{"formula": "thallium antimony telluride (TlSbTe2)", "sg": "R-3m, No. 166", "xc": "HSE06+D3", "heat of formation [eV per atom]": -0.22}
{"formula": "SrZn2N2", "sg": "P-3m1, No. 164", "xc": "r2SCAN meta-GGA", "heat of formation [eV per atom]": -0.43}